Simulation summary

formula & functional & remark & point-defect segregation energy from bulk TiN (negative if exothermic) [eV] \\
\hline
diffusion of the interstitial H along the Σ3 (112)[1-10] symmetric tilt grain boundary in rock-salt TiN & RPBE & not checked against measurements & -2.56 \\